Computed values

the aqueous reaction HF + SiH2F(GeH3) → SiH2F2 + GeH4, undissociated molecules at 1 mol/L in pure water, no explicit solvent
functional: ωB97M-V/SMD//B3LYP-D4
remark: checked against only a few measurements; the continuum hydrates HF too weakly
Gibbs energy of reaction at 25 °C: -130.8 kJ/mol
electronic energy of reaction: -124.5 kJ/mol

hexagonal lanthanum sesquioxide (space group P-3m1), point defect Sn_i, in the energetically most favorable arrangement on its migration route
functional: PBEsol
remark: a rival form or path lies close; not checked against measurements
relaxation volume (charge +4, Fermi level at the valence band top): 32.9 Å³
relaxation volume (charge +4, Fermi level at the conduction band bottom): 34.3 Å³

amorphous HfO2 with 6.7 OH per nm², reaction O-H* + Hf(MeCp)2Me(OMe) → O-Hf(MeCp)2(OMe)* + CH4 (Hf(MeCp)2Me(OMe) = methoxo(methyl)bis(methylcyclopentadienyl)hafnium) at a full inhibitor layer of butylphosphonic acid (bound by BuPO3H2 + OH* → PC4H10O3* + H2O; 3.3 per nm²), 1.19 nm² cell
functional: r²SCAN+rVV10
remark: not checked against measurements; a spectator ligand has slipped on or left its metal; one patch of a glass that a learned potential made
reaction energy (from the separated reactants to the adsorbed products): 0.25 eV

otherwise unpassivated Si(001)-(2×1), reaction CH2* → CH* + H* (decomposition of an adsorbed fragment; the group's H moves to a surface Si atom that is bonded to its site) bridging neighbouring atoms of two dimers in one row (Si and Si), 2.36 nm² slab cell
functional: r²SCAN+rVV10
remark: a state with two lone dangling bonds may have a lower, spin-polarized form
zero-point correction to the reaction energy: -0.10 eV

Si0.5Ge0.5(100)(2×1) with one F per dimer atom, etch step (*Si)SiF3 + HF(g) → *SiH + SiF4(g) (HF breaking the last Si-Si back bond; once the site has reacted with 2 F2), Si site with initial bonds d(Si–F) = 1.56, 1.59 and 1.60 Å, d(Si–Si) = 2.34 Å, A_cell = 1.22 nm²
functional: r²SCAN+rVV10
remark: not checked against measurements; one random arrangement of the alloy
adsorption energy before reaction (negative if bound): -0.54 eV
reaction energy (from the separated reactants to the separated products): -1.34 eV

reaction intermediate for Y–O bond cleavage by F⁻ in Y(OH)2(H2O)-OY(OH)2(H2O) (Y2O3 cluster model) in aqueous solution, 3 further explicit waters, etchant at 1 mol/L, a path on which the metal first binds the new group; at this point: with the bond whole and a new group other than water on the metal
functional: B3LYP-D4/C-PCM
Y-O distance (bond to the leaving group): 2.319 Å
Y-F distance (new bond): 2.138 Å
angle between the new bond and the bond to the leaving group: 93 degrees

Sb atom occupying the B lattice site of a freestanding h-BN single layer
functional: r²SCAN+rVV10+SOC
remark: such values missed their lab check
transition level above valence band (0/-1): 4.94 eV
transition level relative to the vacuum level (0/-1): -1.10 eV

CH3CNCH3 on the Ru/Si-terminated CsCl-type RuSi(110) surface
functional: rev-vdW-DF2
remark: this method missed its lab check
formation energy (against CH4(g), NH3(g) and H2(g)): 2.51 eV

gas-phase reaction PtF4 → PtF3 + F
functional: r²SCAN-D4//PBE0-D3(BJ)
remark: not checked against measurements; spin-orbit coupling is treated only roughly
reaction enthalpy at 298 K: 337.5 kJ/mol

gaseous P(vinyl)3
functional: PBE0-D3(BJ)
dipole moment: 1.04 D
HOMO energy: -6.33 eV
computed HOMO-LUMO gap: 5.71 eV
zero-point energy: 339.0 kJ/mol
standard entropy at 298 K: 381 J/(mol K)
harmonic wavenumber of the strongest infrared band: 956 cm-1

wurtzite GaN doped with 25% Sc on the cation sites, (0001) film, equibiaxial strain +2%, one SQS realization (Ga36Sc12N48), single polarization domain
functional: r²SCAN+rVV10
clamped-ion piezoelectric constant e33: -0.77 C/m²
internal-strain part of the piezoelectric constant e33: 2.86 C/m²
clamped-ion elastic constant C33: 359 GPa

fcc nickel monohydride
functional: r²SCAN + Boltzmann transport with electron-phonon scattering
remark: this method missed its lab check on Hall coefficients for a constant mean free path
ordinary weak-field Hall coefficient at 295 K (negative if electron-like): -0.135 ×10⁻¹⁰ m³/C
phonon-limited Hall mobility at 295 K: 2.8 cm²/(V s)

single Cu adatom on a coherently strained Ir bilayer on a substrate of Rh(111)
functional: r²SCAN+rVV10
remark: not checked against measurements; the program warned about an electronic state; the slab's magnetism may be an artefact; the added element's arrangement is assumed
hopping diffusion barrier in the easiest direction: 0.157 eV

Mg in place of Al at the 180° domain wall on (10-10) in wurtzite AlN, the zigzag inversion boundary IDB*, at +2% biaxial strain across the polar axis, charge -1, one defect per 93 Å² of wall, wall moving held flat
functional: PBEsol on r²SCAN+rVV10 geometries
remark: not checked against measurements
barrier for the same area of wall without the defect: 2.288 eV

In2O3:Nb (Ia-3, 6.25% of In sites, [Nb] = 1.9×10²¹ cm⁻³), neutral impurity under periodic boundary conditions, site surrounded by 6 O, site-symmetry group 2, cell held at the undoped r2SCAN lattice, without spin-orbit coupling
functional: HSE06 on r²SCAN geometries
remark: not checked against measurements; another form is close in energy, and other methods may prefer it
Fermi level above the conduction band edge (undoped host with as many electrons in jellium): 1.774 eV

HN(CH3)2/RhSi(011) (MnP-type, Si-terminated, axes b < a < c)
functional: optB88-vdW//rev-vdW-DF2
remark: the same calculation in rev-vdW-DF2 missed its lab check on binding energies
harmonic free energy of adsorption at 10 Pa (200 °C): -0.31 eV
harmonic free energy of adsorption at 10 Pa (300 °C): -0.06 eV
harmonic free energy of adsorption at 10 Pa (400 °C): 0.19 eV

monoclinic gallium sesquioxide, point defect Mg_i, in the energetically most favorable arrangement on its migration route
functional: r2SCAN
remark: a rival form or path lies close; not checked against measurements
relaxation volume (charge +2, Fermi level at the valence band top): 15.8 Å³
relaxation volume (charge +2, Fermi level at the conduction band bottom): 30.2 Å³

SnO2 (P42/mnm) with Cl on 2.08% of the O sites (1.1×10²¹ cm⁻³), periodic array of neutral dopants, at the undoped r2SCAN lattice, site symmetry mm2, no spin-orbit coupling
functional: r2SCAN
remark: not checked against measurements; another form is close in energy, and other methods may prefer it
Fermi level above the conduction band edge: 1.286 eV

a-InGaZnO4 (6.9 OH/nm²), reaction aniline → NHPh* + H* (by N-H scission), lateral cell area: 1.16 nm²
functional: optB88-vdW//r²SCAN+rVV10
remark: not checked against measurements; one patch of a glass that a learned potential made; the slab has a lower form
reaction energy (from the separated reactants to the adsorbed products): -1.32 eV

α-cristobalite SiO2(101) surface with 4.9 single silanol groups per nm², Hf atom (in C8H19HfN2; bonded to 2 N and C, and to 2 O of the surface) of the adsorbed product of the step O-Hf(NEt2)3* → O-Hf(NEt2)(NEtCHMe)* + HNEt2 (earlier: Hf(NEt2)4 binds at O-H and loses NEt2 as HNEt2), surface coverage 0.61 nm⁻²
functional: r²SCAN on r²SCAN+rVV10 geometries
remark: the product may have lower forms
Bader charge of Hf (ground state): 2.32 e
Bader charge of Hf (with the core hole, counting its charge): 2.35 e
adsorbate's gain of Bader electrons with the core hole (which overstates the charge transfer): 0.25

rutile germanium(IV) oxide (space group P42/mnm), Ga_Ge–H_i complex, charge 0, C1 symmetry, local vibrational mode: the 2nd highest of 3, a bend or wag of H across its bond to O
functional: r2SCAN
harmonic wavenumber: 1274 cm-1
harmonic wavenumber (D in place of the defect's H): 928 cm-1
harmonic wavenumber (¹⁸O in place of ¹⁶O at an O 0.98 Å from the defect's H): 1272 cm-1

surface dissociation step Ti(NH3)I2* + * → Ti(NH3)I* + I* on N/Ti-terminated TiN(100)
functional: r²SCAN+rVV10//rev-vdW-DF2
remark: this method puts whole depositions too far uphill
reaction energy (each species adsorbed separately): 0.79 eV

aluminum interstitial in amorphous Na2Si2O5, net charge 0, mean of per-cell minimum-energy sites
functional: PBEsol on r²SCAN geometries
remark: not checked against measurements; a learned potential made the glass; charge or spin leaves the guest in some cells
solution energy (against bulk Al): 0.52 eV
solution energy (against a free Al atom): -3.29 eV

Al-doped zinc-blende Ga0.75Sc0.25N (16.7% of cations replaced), relaxed lattice parameters and positions (zero stress), one Ga28Sc12Al8N48 SQS, no configurational averaging
functional: r²SCAN+rVV10
volume per cation site: 23.74 Å³

gaseous Si(OMe)3, name: trimethoxosilicon
functional: ωB97M-V without VV10//ωB97X-D3(BJ)
dipole moment: 0.43 D

amorphous In-Ga-Zn-O (In:Ga:Zn = 4:2:3), In atom (bonded to 5 O; 2.53 Å from the defect) at interstitial H (charge +1; as a hydroxyl; nearest metals Zn at 2.3 Å, Zn at 2.4 Å, Zn at 2.4 Å, In at 2.5 Å and Ga at 3.0 Å)
functional: HSE06 on r²SCAN geometries
remark: such values missed their lab check, which had only other elements; a learned potential made the glass
quadrupole coupling C_Q of ¹¹⁵In: -169 MHz

elementary step Ir(CF3C(O)CC(CF3)O)(ads) → Ir(ads) + CF3C(O)CC(CF3)O(ads) on the Ir(211) surface
functional: rev-vdW-DF2
remark: this method puts whole depositions too far uphill
reaction energy (each species adsorbed separately): -0.05 eV

atomic N adsorbed on β-Si3N4(0001) with 6.0 F and 6.0 NH per nm², coverage of 0.67 nm⁻²
functional: r²SCAN+rVV10
remark: a bond of the surface opens
net Bader charge on the adsorbate: -0.92 e
vacuum level shift on adsorption: 0.25 eV
magnitude of the adsorbate's Hirshfeld spin moment: 0.55 μB

a free-standing (110) film of 4 cation layers cut from tetragonal (P42/nmc) ZrO2, indexed on a 3.6 × 3.6 × 5.2 Å cell, bare, held to its symmetry
functional: PBEsol on r²SCAN+rVV10 geometries
remark: not checked against measurements; keeps its phase only while its symmetry is held
surface energy (mean of both faces): 2.03 J/m2
energy relative to the bulk monoclinic (P21/c) phase: 917.0 meV per cation
magnitude of the difference between its faces' vacuum levels: 0.00 eV

an isolated pair of neutral Ta and Pt atoms, lowest electronic state found, relative to the separate atoms
functional: scalar-relativistic Hartree-Fock
remark: not checked against measurements; lacks spin-orbit coupling, which matters here
interaction energy (1.8 Å apart): 4.447 eV
interaction energy (2 Å apart): 0.499 eV

Cu dopant at a twin boundary on the (21-31) plane of hcp ruthenium, substitutional at Ru site, 3.21 solute atoms/nm²
functional: r2SCAN
shortest Cu-Ru distance: 2.40 Å
Bader charge of the Cu solute: 0.03 e
expansion normal to the boundary, relative to the clean one: -0.10 Å

O interstitial in amorphous In-Ga-Zn-O (In:Ga:Zn = 1:3:6), at a site where it rests at charge 0 as a peroxide ion, with O bonded to Zn at 1.97 Å, In at 2.19 Å, and O bonded to Ga at 1.86 Å, Zn at 2.13 Å, Zn at 2.23 Å, Fermi level at the conduction band minimum, against ½O2
functional: r2SCAN
remark: a learned potential made the glass; not checked against measurements, and a related check on crystals missed; one site in one model
formation energy (charge 0): 0.26 eV
formation energy (charge -2): -1.82 eV